r2SCAN predicts that triclinic VAgCl5 [P-1, #2] has a ρ of 3.32 g cm⁻³, a formation energy ΔEcp relative to the most competing phases of 11 meV atom⁻¹ and an E_coh of 3.19 eV per atom.